Simulation summary

According to HSE06, the Li_Ga-Mg_Ga complex in wurtzite GaN (space group P6₃mc, No. 186) (spin state with total moment 1 μB for defect charge 0 and 2 μB for defect charge -1, metastable form of the defect at charge -1) (remark: from an extrapolated curve; such barriers missed their lab check, and real ones can be far lower) has a Marcus barrier for electron capture in charge state 0 of 0.08 eV, a classical barrier for hole capture at charge state -1 (configuration-coordinate diagram) of 1.08 eV and a ΔEb for h⁺ capture (Marcus), initial charge state -1 of 0.68 eV.

According to r2SCAN+rVV10//rev-vdW-DF2, Co(CH3CH(CH2)NC(CH3)NCH(CH3)CH3) adsorbed on Co/Si-terminated CoSi(100) precovered with 15.4 Si per nm² (supercell area of 1.56 nm²) (remark: the same calculation in rev-vdW-DF2 missed its lab check on clean surfaces; the surface itself rearranges; the layer rearranges into a higher form than its reference, and a lower one may exist; the energy of spin polarization is rev-vdW-DF2's; the layer is metastable; the slab's lower magnetic state isn't used; it binds differently on the clean surface) has a coverage-induced change in adsorption energy from the clean surface (positive if weaker) of -0.88 eV.

According to PBE0-D4//rev-vdW-DF2, solid Pb(C15H27Si)2 (C15H27Si has SMILES Cc1c(C)c([Si](C)(C)C(C)(C)C)[c-](C)c1C) (type: molecular crystal, space group: P21/c, Z (primitive): 2, model: ordered (actual crystal disordered)) (remark: the same calculation in rev-vdW-DF2 missed its lab check on differences between like compounds) has a static sublimation energy without vibrational contributions of 136.7 kJ/mol, a ΔH_sub(298 K) estimated as ΔE_static − 2RT of 131.7 kJ/mol and a D4 dispersion contribution to the static sublimation energy of 162.3 kJ/mol.

According to PBEsol on r2SCAN geometries, the Feᵢ defect in tetragonal Ta₄N₅ (space group I4/m, No. 87) (remark: not checked against measurements) has a solution energy of Fe relative to bulk Fe of 1.96 eV.